First-principles data

Q: What does HSE06 at r2SCAN's lattice give for the oxygen–aluminum complex (O_i–Al_Zn) in Ga1 In1 O4 Zn1 in P2/m (Ga and Zn ordered in rows, charge -1, C1 symmetry, local vibrational mode: the 3rd highest of 5 found about its light atoms, mostly of atoms other than the defect's O and Al) (remark: its lab check passed, but had no case like this; further local modes may be missing)?
A: The harmonic wavenumber for a supercell of 84 lattice sites with single-k-point sampling is 803 1/cm.

Q: What does ωB97M-V/C-PCM//B3LYP-D4 give for the H2O2-induced oxidation in water of the Si–Ge linkage in a SiHF2–GeH3 cluster representing SiGe (3 extra explicit H2O, [etchant] = 1 M, multistep oxidation pathway) (remark: this method missed its lab check; ωB97M-V's barriers for Ge and SiGe are far above those from measured etch rates)?
A: The overall free-energy barrier ΔG‡ (25 °C, largest climb from the reactants or any earlier minimum) is 67.7 kJ/mol and the log10 of the reaction rate per bond in 1/s from the Eyring equation at 25 °C with 1 M etchant is 0.9.

Task: estimate the HSE06 ΔSCF on r2SCAN geometries result for the potassium–carbon complex (K_i–C_Si) in quartz (SiO2) in P3221 (charge +1, atom: O with 1 C at 1.43 Å, 1 Si at 1.66 Å and 1 K at 2.39 Å, 1.4 Å from the defect) (remark: such values missed their lab check).
Answer: ΔBE(O 1s) vs. defect-free bulk 1.31 eV

Task: estimate the RPBE result for an isolated Ir adatom on Ir(111) with 0.25 ML of Sn substituted into the surface layer (remark: the same calculation in r2SCAN+rVV10 missed its lab check on metal adatoms; the added element's arrangement is assumed).
Answer: E_ads (vs. isolated atom, negative = bound) -4.372 eV

Task: estimate the r²SCAN result for barium-doped tetragonal Hf0.5Zr0.5O2 (space group P42/nmc) with Ba on 3.12% of its cation sites and compensating vacancies on 1.56% of its O sites (epitaxial constraint: polar phase (111), biaxial strain +3%, orientation of lowest energy for this phase, 1 SQS, Zr16Hf15BaO63) (remark: not checked against measurements; the tetragonal cell is distorted, and is tetragonal only on average).
Answer: average ion-clamped dielectric constant ε_∞ 4.83

Q: What does BEEF-vdW on rev-vdW-DF2 geometries give for an ordered monolayer of the phosphonic acid C2H7O3P (R-PO(OH)2 → RPO3H* + H*, R = ethyl, H* on a surface anion) on bare m-ZrO2(-111) surface (4.51 molecules/nm², 2 per cell) (remark: not checked against measurements; a proton has passed between the heads, so the equation gives their average form)?
A: The energy change per molecule on reaction of the gas with the uncoated surface (negative if energy is released) is -2.13 eV.

Q: What does harmonic transition-state theory on RPBE//rev-vdW-DF2 give for the reaction Ru(C2H5)Cp(CO)2* → Ru(cyclo[CCHCHCHCH])(C2H5)(CO)2* + H* on Ru(0001) precovered with 5.0 C2H5 per nm² (lateral cell area: 1.59 nm²) (remark: the layer rearranges into a higher form than its reference, and a lower one may exist; the search may have missed a lower arrangement of the layer; may be too fast, as any rise to the separated fragments isn't counted; the reactant is unbound in this method, so this means little)?
A: The log10(k_f/s⁻¹) at 200 °C is 6.5, the log10(k_f/s⁻¹) at 300 °C is 7.7 and the log10(k_f/s⁻¹) at 400 °C is 8.5.

Task: estimate the r2SCAN-D4/SMD//B3LYP-D4 result for the Si–O bond-breaking reaction of the HF2⁻ anion with the silylated oxide or low-κ film model cluster SiF3-OSi(CH3)3 in water (with 3 extra explicit water molecules and 1 M etchant, via an associative route) (remark: this method missed its lab check; the change with temperature is unreliable; rough, as its top isn't a saddle).
Answer: log10 of the reaction rate per bond in 1/s from the Eyring equation at 80 °C with 1 M etchant 7.2